PBEsol on HSE06 geometries predicts that an interstitial Ta atom (Ta_i) in gallium monoarsenide (GaAs) (charge +2, spin 3/2, about Td symmetry, nucleus: As with 4 Ga at 2.48 to 2.54 Å and 1 Ta at 2.84 Å, 2.84 Å from the atom with the most spin, mean of 6 alike) has a quadrupole coupling eQVzz/h of ⁷⁵As of -26.1 MHz and a net spin on the atom (in its Voronoi cell) of 0.114 electrons.